Simulation summary

Formula & Space group & Functional & ΔE$_f$ [eV per atom] \\
\hline
Al2 F1 Li1 O3 & R$\bar{3}$m & DFT-r2SCAN & -3.15 \\